{"compound": "rhombohedral Pb3Ge3Si2", "space_group": "R3m, No. 160", "method": "r2SCAN", "formation energy [eV/atom]": 0.25}
{"compound": "tetragonal Rb2HCl", "space_group": "P4/mmm, No. 123", "method": "r2SCAN", "formation energy [eV/atom]": -1.22}
{"compound": "trigonal Zn6Se5Te", "space_group": "P-3m1, No. 164", "method": "PET-MAD-S 1.6 (machine-learned potential)", "formation energy [eV/atom]": -0.49}
{"compound": "monoclinic C16H10CdN4S4", "space_group": "C2, No. 5", "method": "SCAN+rVV10", "remark": "doubtful: it includes the strain energy of another functional's geometry", "formation energy [eV/atom]": 0.00}
{"compound": "trigonal RbIrS2 (rubidium iridium sulfide)", "space_group": "P-3m1, No. 164", "method": "LDA", "formation energy [eV/atom]": -0.85}
{"compound": "Ta2MoPt", "space_group": "P4/mmm", "method": "RPA@r2SCAN", "formation energy [eV/atom]": -0.38}
{"compound": "tetragonal W4Ag intermetallic", "space_group": "I4/m, No. 87", "method": "HSE06", "formation energy [eV/atom]": 0.57}
{"compound": "triclinic Fe2La2SiGe3", "space_group": "P-1, No. 2", "method": "PET-OMat-S (machine-learned potential)", "formation energy [eV/atom]": -0.55}
{"compound": "rhombohedral AgCu3S2 (silver copper sulfide)", "space_group": "R-3m, No. 166", "method": "r2SCAN", "formation energy [eV/atom]": -0.04}
{"compound": "AgCuBr6", "space_group": "P312", "method": "PET-MAD-S 1.6 (machine-learned potential)", "formation energy [eV/atom]": -0.24}
{"compound": "monoclinic CaLu2TiP4 (calcium lutetium titanium phosphide)", "space_group": "P2/m, No. 10", "method": "vdW-DF-cx", "remark": "doubtful: it includes the strain energy of another functional's geometry", "formation energy [eV/atom]": -1.34}
{"compound": "hexagonal Cu4Ti3SiGe", "space_group": "P-6, No. 174", "method": "r2SCAN", "formation energy [eV/atom]": -0.41}
{"compound": "Zr4TiAl3", "space_group": "Fmmm", "method": "optB88-vdW", "remark": "doubtful: it includes the strain energy of another functional's geometry", "formation energy [eV/atom]": -0.33}
{"compound": "tetragonal TaMoCo5Rh intermetallic", "space_group": "P4/mmm, No. 123", "method": "r2SCAN", "remark": "doubtful: a missing or small moment may come from starting with too little spin, or none", "formation energy [eV/atom]": -0.02}
{"compound": "MgCdSe2", "space_group": "P-6m2", "method": "r2SCAN", "formation energy [eV/atom]": -1.02}
{"compound": "TiPtGa", "space_group": "P63/mmc", "method": "rSCAN", "formation energy [eV/atom]": -0.89}
{"compound": "tetragonal CoPt2Ni5 intermetallic", "space_group": "I4/mmm, No. 139", "method": "MS0", "remark": "doubtful: it includes the strain energy of another functional's geometry", "formation energy [eV/atom]": -0.09}
{"compound": "orthorhombic YO3 (yttrium oxide)", "space_group": "Cmcm, No. 63", "method": "PBEsol", "formation energy [eV/atom]": -2.24}
{"compound": "Sb2Ga2P3As", "space_group": "P3m1", "method": "PBEsol", "formation energy [eV/atom]": 0.02}
{"compound": "orthorhombic Nb3Ru6AlAg2 intermetallic", "space_group": "Immm, No. 71", "method": "r2SCAN", "formation energy [eV/atom]": -0.15}
{"compound": "trigonal Ti6PdSn intermetallic", "space_group": "P3, No. 143", "method": "r2SCAN", "formation energy [eV/atom]": -0.36}
{"compound": "W5Ag3", "space_group": "C2/m", "method": "PET-OMat-S (machine-learned potential)", "formation energy [eV/atom]": 0.64}
{"compound": "tetragonal LaPtPb2Si (lanthanum platinum lead silicide)", "space_group": "I4mm, No. 107", "method": "r2SCAN", "formation energy [eV/atom]": -0.54}
{"compound": "TiTaFeRh", "space_group": "F-43m", "method": "LDA", "formation energy [eV/atom]": -0.39}